{"compound": "MoN (molybdenum mononitride)", "space_group": "No. 62", "system": "C interstitial migration, host N pushed off its site and replaced by C in the relaxed initial state", "method": "r2SCAN meta-GGA", "remark": "not checked against measurements; a lower path may have been missed; reaching this path from the most stable site may cost more", "activation energy for migration in the (100) plane neglecting zero-point energy [eV]": 3.23, "ZPE-corrected diffusion barrier in the (100) plane [eV]": 3.21}